DFT results

| Compound | Space group | Case | Method | Remark | Effective mass of electrons [m_0] |
|---|---|---|---|---|---|
| cubic N2 Si1 | Pa3̄, no. 205 | - | HSE | - | 0.60 |
| tetragonal Al7 As1 Sb6 | I4̄m2, no. 119 | - | GGA-PBEsol | - | 0.19 |
| monoclinic C₁₀H₁₀O₂S₂ | C2/c, no. 15 | - | HSE06+D3 | - | 2.59 |
| Cu2ZnGeS2Te2 | C2 | - | r²SCAN | - | 0.09 |
| YSc2AlN4 | C2/m | +2% biaxial strain in the (010) plane | GGA-PBEsol | - | 0.28 |
| trigonal ordered Cd₀.₇₅Zn₀.₂₅Se₀.₂₅Te₀.₇₅ | P3m1, no. 156 | - | HSE | - | 0.11 |
| tetragonal carbon bisulfide | P4₂/mnm, no. 136 | - | LDA | - | 0.82 |
| cubic Hf1 K1 O6 Ti1 Y1 | F4̄3m, no. 216 | - | LDA | - | 0.49 |
| monoclinic O3 Sn2 Zn1 | P2₁/m, no. 11 | - | HSE | doubtful | 0.55 |
| C18H10F3NO6S4 | P-1 | - | HSE06+D3(BJ) | - | 7.51 |
| orthorhombic F3 Ga1 H3 N1 | Aem2, no. 39 | +2.25% isotropic strain within the (010) plane | r²SCAN | - | 0.54 |
| C2H6Hg2O6S2 | C2/c | - | LDA | - | 0.64 |